Simulation summary

trigonal Zn₂Hg₃CdS₆ (P3m1), neutral S on the Hg site (SHg) (site 3 of 3), 36-atom supercell, elemental reference states by r2SCAN meta-GGA -> formation energy 2.3 eV